Simulation summary

LAK on r2SCAN geometries gives an O atom (bonded to 2 Ga and 1 Zn; 3.32 Å from the defect) at interstitial H (charge -1; as H on metal; nearest metals Zn at 1.8 Å, In at 1.9 Å, In at 2.8 Å, Ga at 2.8 Å and In at 3.1 Å) in a-InGaZnO4 at a low density of 5.24 g/cm³ (remark: such values missed their lab check; a learned potential made the glass; usually not the lowest form at this charge) a C_Q (e²qQ/h) of ¹⁷O of 4.72 MHz.